Simulation summary

Calculations on a WSi2 contact to Si (001), with interfacial Ge with r2SCAN with HSE06 band edges (remark: this method failed its lab check) yield a Schottky barrier Φn of 0.60 eV and a Schottky barrier Φp of 0.52 eV.
Calculations on a Ni4B3 contact to ZnSe (001) with r2SCAN meta-GGA yield a γ_int of 1.49 J m-2.
Calculations on TaB2 on AlGaN2(0001) with r2SCAN with HSE06 band edges (remark: this method failed its lab check) yield a Schottky barrier Φn of 2.49 eV and a Schottky barrier Φp of 1.69 eV.
Calculations on the Al0.8Hf0.2O1.6/single-layer WS2 insulator-semiconductor interface with dielectric-dependent PBE0 (remark: a learned potential made the glass; this method failed its lab check) yield a calculated electronic band gap of the insulating layer of 7.077 eV.
With r2SCAN+rVV10, we obtain for Fd-3m Si(111) on Pnma YF3(101) a shortest film–substrate distance of 1.74 angstrom.
With r2SCAN+rVV10, we obtain for a BaMgF4 (010)/BaSrTi2O6 (100) [perovskite (110)] stack a separation work of 0.76 J m-2, a shortest film–substrate distance of 2.58 angstrom and an interfacial dipole of -0.10 eV.
Calculations on Os (0001) on YF3 (111) with r2SCAN+rVV10 yield a metal–substrate distance of 2.10 angstrom.
With r2SCAN+rVV10 with HSE06 band edges, we obtain for single-layer α-In2Se3 (octahedral In down) supported on Ru (11-20) (remark: the sheet didn't stay whole; this method failed a lab check: a barrier's change between two contacts, against spectra) a Schottky barrier Φn of -0.125 eV and a Schottky barrier Φp of 1.663 eV.
With r2SCAN with hybrid band edges, we obtain for the P0.8Sc0.2O2.3/GaN insulator-semiconductor interface (remark: a learned potential made the glass; this method failed a lab check: barrier for electrons) a ΔEc (insulator minus the semiconductor) of 4.355 eV.
With r2SCAN+rVV10, we obtain for a MoSi2 (001)/AgScO2 (01-12) stack a shortest film–substrate distance of 1.70 angstrom and an interfacial dipole of 1.26 eV.
With r2SCAN with HSE06 band edges, we obtain for V2B3 on SiGe(110) (remark: this method failed its lab check) a Schottky barrier Φn of 0.67 eV and a Schottky barrier Φp of 0.37 eV.
Calculations on tetragonal PbTiO3 (100) on top of Cu2O (110) with r2SCAN+rVV10 with HSE06 band edges yield a VBO (film relative to the substrate) of -1.27 eV and a CBO (film relative to the substrate) of -0.37 eV.
With r2SCAN+rVV10 with HSE06 band edges, we obtain for single-layer MoSi2N4 supported on PtTe2 (remark: this method failed a lab check: a barrier's change between two contacts, against spectra) a Schottky barrier Φn of 0.749 eV and a Schottky barrier Φp of 1.628 eV.
With r2SCAN+rVV10 with HSE06 band edges, we obtain for a HfIr3 (100) contact to Ba3In2O6 (001) (remark: this method failed a lab check: a barrier's change between two metals on one substrate) a Schottky barrier Φn of -0.43 eV and a Schottky barrier Φp of 2.55 eV.
With r2SCAN meta-GGA, we obtain for ZrNi3 on 4H-SiC(000-1) a γ_int of 0.94 J m-2.
With r2SCAN+rVV10, we obtain for P4132 Nb3Al2C(100) on Pca21 HfO2(100) a shortest film–substrate distance of 1.76 angstrom and an interfacial dipole of -0.59 eV.
Calculations on tetragonal HfO2 (001) on top of SrSe (100) with r2SCAN+rVV10 with HSE06 band edges yield a VBO (film relative to the substrate) of -3.05 eV and a CBO (film relative to the substrate) of 0.31 eV.
Calculations on a Mg3P2 (100)/Si3Ge (110) [diamond structure (100)] stack with r2SCAN+rVV10 yield a shortest film–substrate distance of 2.21 angstrom and an interfacial dipole of -0.77 eV.
Calculations on a trigonal La2O3 (0001)/Mo2N (101) stack with r2SCAN+rVV10 (remark: this method missed its lab check) yield an out-of-plane static dielectric constant of the film of 25.2.
With r2SCAN+rVV10, we obtain for Cmcm HfGe2(021) on C2 BaTi2O5(001) a shortest film–substrate distance of 2.02 angstrom and an interfacial dipole of 2.56 eV.
Calculations on a FeGa3 (101)/LiO (10-12) stack with r2SCAN+rVV10 yield a separation work of 3.84 J m-2, a shortest film–substrate distance of 1.81 angstrom and an interfacial dipole of 0.80 eV.
Calculations on a tetragonal HfO2 (001) (distorted by relaxation)/tetragonal MoO2 (001) stack with r2SCAN+rVV10 (remark: this method missed its lab check) yield an out-of-plane electronic dielectric constant of the film of 4.55.
With r2SCAN+rVV10, we obtain for Pm-3m ScRh3(111) on P3121 GaPO4(0001) a shortest film–substrate distance of 2.07 angstrom and an interfacial dipole of -0.54 eV.
With r2SCAN meta-GGA, we obtain for a Sc3CoC4 contact to 4H-SiC (000-1) a γ_int of 1.56 J m-2.